EAM (force field) predicts that Ti2Pt in I4/mmm has a modulus of rigidity (Hill average) of 29.05 GPa, an E_VRH of 81.80 GPa, a single-crystal elastic constant C11 of 154.7 GPa, a single-crystal elastic constant C12 of 139.2 GPa, a single-crystal elastic constant C13 of 149.0 GPa and a single-crystal elastic constant C33 of 158.1 GPa.
r2SCAN meta-GGA predicts that TiOsTe in F-43m, #216 has a modulus of rigidity (Hill average) of 68.31 GPa, an E_VRH of 181.2 GPa, a single-crystal elastic constant C11 of 263.3 GPa, a single-crystal elastic constant C12 of 129.5 GPa and a single-crystal elastic constant C44 of 69.26 GPa.
PET-MAD-S 1.6 (machine-learned potential) gives FrBiCl₆ in R-3, #148 a modulus of rigidity (Hill average) of 5.71 GPa, an E_VRH of 15.08 GPa, a single-crystal elastic constant C11 of 25.56 GPa, a single-crystal elastic constant C12 of 7.09 GPa, a single-crystal elastic constant C13 of 6.87 GPa and a single-crystal elastic constant C33 of 34.94 GPa.
rigid-ion Morse (force field) predicts that ordered Al₂Ge₀.₅Sn₀.₅O₅ in Amm2, #38 has a modulus of rigidity (Hill average) of 88.14 GPa, an E_VRH of 230.8 GPa, a Voigt-Reuss-Hill Poisson ratio ν_VRH of 0.310, a polycrystalline longitudinal elastic wave velocity v_l of 8.300 km/s, an isotropic aggregate V_S of 4.358 km/s and a Debye temperature from elastic constants of 667.6 K.
PET-OMat-S (machine-learned potential) predicts that VWNbC₃ in Imm2, #44 has a modulus of rigidity (Hill average) of 169.6 GPa, an E_VRH of 428.3 GPa, a Voigt-Reuss-Hill Poisson ratio ν_VRH of 0.263, a polycrystalline longitudinal elastic wave velocity v_l of 7.367 km/s, an isotropic aggregate V_S of 4.180 km/s and a Debye temperature from elastic constants of 634.5 K.
PET-MAD-S 1.6+D3(BJ) (machine-learned potential) predicts that MgThBr₆ in C2/m, #12 has a modulus of rigidity (Hill average) of 10.72 GPa, an E_VRH of 26.28 GPa and a Voigt-Reuss-Hill Poisson ratio ν_VRH of 0.226.
MACE-MPA-0 (machine-learned potential) gives CaPtGa6 in P4/mmm a modulus of rigidity (Hill average) of 25.15 GPa, an E_VRH of 66.59 GPa, a single-crystal elastic constant C11 of 91.44 GPa, a single-crystal elastic constant C12 of 36.72 GPa, a single-crystal elastic constant C13 of 53.35 GPa and a single-crystal elastic constant C33 of 103.8 GPa.
MACE-MPA-0 (machine-learned potential) predicts that La₃Y₃Zn₃AlGa₂ in Imm2, #44 has a modulus of rigidity (Hill average) of 27.21 GPa, an E_VRH of 69.86 GPa, an ω_max(Γ) of the simulation cell of 194.7 cm-1, a mixing enthalpy with respect to F-43m LaYZnAl and F-43m LaYZnGa of -1.121 meV per atom, a Voigt-Reuss-Hill Poisson ratio ν_VRH of 0.284 and a polycrystalline longitudinal elastic wave velocity v_l of 3.942 km/s.
PET-MAD-S 1.6 (machine-learned potential) predicts that KNaLiAsS₄ in I-4, #82 has a modulus of rigidity (Hill average) of 13.67 GPa, an E_VRH of 35.23 GPa, an ω_max(Γ) of the simulation cell of 397.9 cm-1, a mixing enthalpy with respect to I-42m KNa₂AsS₄ and I-42m KLi₂AsS₄ of -9.051 meV per atom, a Voigt-Reuss-Hill Poisson ratio ν_VRH of 0.288 and a polycrystalline longitudinal elastic wave velocity v_l of 4.406 km/s.
PET-MAD-S 1.6 (machine-learned potential) gives ScIn₂S₄ in Imma, #74 a modulus of rigidity (Hill average) of 18.63 GPa, an E_VRH of 50.72 GPa, a Voigt-Reuss-Hill Poisson ratio ν_VRH of 0.361, a polycrystalline longitudinal elastic wave velocity v_l of 4.598 km/s, an isotropic aggregate V_S of 2.143 km/s and a Debye temperature from elastic constants of 250.6 K.
PET-OMAD-S (machine-learned potential) gives WMoRu3Rh3 in Amm2 a modulus of rigidity (Hill average) of 145.0 GPa, an E_VRH of 374.0 GPa, a Voigt-Reuss-Hill Poisson ratio ν_VRH of 0.289, a polycrystalline longitudinal elastic wave velocity v_l of 6.037 km/s, an isotropic aggregate V_S of 3.286 km/s and a Debye temperature from elastic constants of 455.2 K.
DFT (PBEsol) predicts that ordered Ba₀.₅Sr₀.₅F in R-3m, #166 has a modulus of rigidity (Hill average) of 16.00 GPa, an E_VRH of 41.99 GPa, a single-crystal elastic constant C11 of 60.35 GPa, a single-crystal elastic constant C12 of 27.50 GPa, a single-crystal elastic constant C13 of 23.98 GPa and a single-crystal elastic constant C33 of 63.55 GPa.
PET-OMat-S (machine-learned potential) predicts that TiIr₂Ga in P4/mmm, #123 has a modulus of rigidity (Hill average) of 80.22 GPa, an E_VRH of 213.8 GPa, a single-crystal elastic constant C11 of 378.7 GPa, a single-crystal elastic constant C12 of 108.9 GPa, a single-crystal elastic constant C13 of 162.7 GPa and a single-crystal elastic constant C33 of 296.7 GPa.
DFT (PBEsol) gives Y₂ZrO₃ in I4/mmm, #139 a modulus of rigidity (Hill average) of 61.12 GPa, an E_VRH of 163.4 GPa, a single-crystal elastic constant C11 of 256.1 GPa, a single-crystal elastic constant C12 of 202.0 GPa, a single-crystal elastic constant C13 of 58.93 GPa and a single-crystal elastic constant C33 of 352.9 GPa.
SevenNet-l3i5 (machine-learned potential) predicts that LaZnSi in I4₁md, #109 has a modulus of rigidity (Hill average) of 29.23 GPa, an E_VRH of 77.59 GPa, a single-crystal elastic constant C11 of 108.2 GPa, a single-crystal elastic constant C12 of 55.67 GPa, a single-crystal elastic constant C13 of 56.92 GPa and a single-crystal elastic constant C33 of 119.3 GPa.
PET-OMat-S (machine-learned potential) gives K₂AgIrCl₆ in P-3m1, #164 a modulus of rigidity (Hill average) of 2.87 GPa, an E_VRH of 7.93 GPa, a single-crystal elastic constant C11 of 18.41 GPa, a single-crystal elastic constant C12 of 9.08 GPa, a single-crystal elastic constant C13 of 4.44 GPa and a single-crystal elastic constant C33 of 27.01 GPa.
SevenNet-l3i5 (machine-learned potential) gives ZrNbO₄F in P222₁, #17 a modulus of rigidity (Hill average) of 54.63 GPa, an E_VRH of 143.9 GPa, a Voigt-Reuss-Hill Poisson ratio ν_VRH of 0.317, a polycrystalline longitudinal elastic wave velocity v_l of 6.699 km/s, an isotropic aggregate V_S of 3.469 km/s and a Debye temperature from elastic constants of 480.1 K.
DFT (PBEsol) gives Ga₂Al₅P₄Sb₃ in R3m, #160 a modulus of rigidity (Hill average) of 36.04 GPa, an E_VRH of 91.69 GPa, a single-crystal elastic constant C11 of 119.1 GPa, a single-crystal elastic constant C12 of 42.94 GPa, a single-crystal elastic constant C13 of 35.48 GPa and a single-crystal elastic constant C33 of 137.4 GPa.
DFT (PBEsol) predicts that ordered Y₂Si₀.₅Ge₀.₅S in I-4m2, #119 has a modulus of rigidity (Hill average) of 52.40 GPa, an E_VRH of 129.7 GPa, a single-crystal elastic constant C11 of 202.7 GPa, a single-crystal elastic constant C12 of 24.05 GPa, a single-crystal elastic constant C13 of 22.08 GPa and a single-crystal elastic constant C33 of 200.4 GPa.
PET-OMat-S (machine-learned potential) predicts that SrScNiAs₂ in I-4m2, #119 has a modulus of rigidity (Hill average) of 21.99 GPa, an E_VRH of 58.04 GPa, a single-crystal elastic constant C11 of 94.40 GPa, a single-crystal elastic constant C12 of 44.00 GPa, a single-crystal elastic constant C13 of 41.69 GPa and a single-crystal elastic constant C33 of 57.22 GPa.
DFT (PBEsol) predicts that ordered Mg₀.₅Zn₀.₅SnAs₂ in I-4, #82 has a modulus of rigidity (Hill average) of 25.93 GPa, an E_VRH of 67.35 GPa, an ω_max(Γ) of the simulation cell of 302.0 cm-1, a mixing enthalpy with respect to I-42d ZnSnAs₂ and I-42d MgSnAs₂ of 7.603 meV per atom, a Voigt-Reuss-Hill Poisson ratio ν_VRH of 0.299 and a polycrystalline longitudinal elastic wave velocity v_l of 4.268 km/s.
PET-MAD-S 1.6 (machine-learned potential) predicts that Mo2RhPt in Pmmm has a modulus of rigidity (Hill average) of 129.0 GPa, an E_VRH of 328.2 GPa, a Voigt-Reuss-Hill Poisson ratio ν_VRH of 0.272, a polycrystalline longitudinal elastic wave velocity v_l of 5.479 km/s, an isotropic aggregate V_S of 3.064 km/s and a Debye temperature from elastic constants of 413.6 K.
SevenNet-l3i5+D3(BJ) (machine-learned potential) predicts that ordered BeBr₁.₅I₀.₂₅Cl₀.₂₅ in P1, #1 has a modulus of rigidity (Hill average) of 5.93 GPa, an E_VRH of 15.14 GPa, an ω_max(Γ) of the simulation cell of 600.0 cm-1, a mixing enthalpy with respect to Cm Be₂Br₃I and Cm Be₂Br₃Cl of 3.312 meV per atom and a Voigt-Reuss-Hill Poisson ratio ν_VRH of 0.276.
HISS gives MgScCuSn in F-43m, #216 a modulus of rigidity (Hill average) of 31.47 GPa, an E_VRH of 82.38 GPa, a single-crystal elastic constant C11 of 96.75 GPa, a single-crystal elastic constant C12 of 59.34 GPa, a single-crystal elastic constant C44 of 44.60 GPa and a Voigt-Reuss-Hill Poisson ratio ν_VRH of 0.309.
DFT (PBEsol) predicts that In5GaAs2Sb4 in C2 has a modulus of rigidity (Hill average) of 22.98 GPa, an E_VRH of 59.37 GPa, a Voigt-Reuss-Hill Poisson ratio ν_VRH of 0.292, a Vickers hardness (empirical model) of 3.469 GPa, a polycrystalline longitudinal elastic wave velocity v_l of 3.717 km/s and an isotropic aggregate V_S of 2.015 km/s.
DFT (PBEsol) predicts that ordered KTa₀.₅Nb₀.₅O₃ in R3m, #160 has a modulus of rigidity (Hill average) of 55.16 GPa, an E_VRH of 148.2 GPa, a single-crystal elastic constant C11 of 270.9 GPa, a single-crystal elastic constant C12 of 117.0 GPa and a single-crystal elastic constant C13 of 92.79 GPa.
PET-OMAD-S (machine-learned potential) gives Ti2Ta3WC3 in P3m1 a modulus of rigidity (Hill average) of 100.6 GPa, an E_VRH of 260.0 GPa, a single-crystal elastic constant C11 of 406.9 GPa, a single-crystal elastic constant C12 of 104.8 GPa, a single-crystal elastic constant C13 of 120.2 GPa and a single-crystal elastic constant C33 of 374.5 GPa.
PET-OMat-S (machine-learned potential) gives Li₂CdTi₆C₃ in Cm, #8 a modulus of rigidity (Hill average) of 37.91 GPa, an E_VRH of 98.19 GPa, an ω_max(Γ) of the simulation cell of 669.0 cm-1, a mixing enthalpy with respect to R3m LiTi₂C and R3m CdTi₂C of -31.96 meV per atom, a Voigt-Reuss-Hill Poisson ratio ν_VRH of 0.295 and a polycrystalline longitudinal elastic wave velocity v_l of 5.606 km/s.
PET-MAD-S 1.6 (machine-learned potential) gives HfMo₂VC₄ in P4/mmm, #123 a modulus of rigidity (Hill average) of 121.5 GPa, an E_VRH of 319.0 GPa, a single-crystal elastic constant C11 of 589.2 GPa, a single-crystal elastic constant C12 of 121.0 GPa, a single-crystal elastic constant C13 of 137.7 GPa and a single-crystal elastic constant C33 of 585.6 GPa.
PET-OMAD-S (machine-learned potential) predicts that Cu₃Si₂ in R-3m, #166 has a modulus of rigidity (Hill average) of 36.35 GPa, an E_VRH of 99.74 GPa, a single-crystal elastic constant C11 of 148.0 GPa, a single-crystal elastic constant C12 of 111.0 GPa, a single-crystal elastic constant C13 of 103.5 GPa and a single-crystal elastic constant C33 of 271.6 GPa.
PET-OMat-S (machine-learned potential) gives NbMoSi₂ in P3m1, #156 a modulus of rigidity (Hill average) of 43.38 GPa, an E_VRH of 119.9 GPa, a single-crystal elastic constant C11 of 165.3 GPa, a single-crystal elastic constant C12 of 152.7 GPa, a single-crystal elastic constant C13 of 168.8 GPa and a single-crystal elastic constant C33 of 302.3 GPa.
MACE-MPA-0 (machine-learned potential) gives Cd₂MgZn₃O₆ in P1, #1 a modulus of rigidity (Hill average) of 31.79 GPa, an E_VRH of 86.89 GPa, a Voigt-Reuss-Hill Poisson ratio ν_VRH of 0.367, a polycrystalline longitudinal elastic wave velocity v_l of 5.260 km/s, an isotropic aggregate V_S of 2.414 km/s and a Debye temperature from elastic constants of 338.2 K.